Computed values

crystal	symmetry	functional	mean distance from the Re site to its 6 nearest neighbours [Å]
ZrTaNbReS8	Cm, No. 8	r2SCAN+D3(BJ)	2.420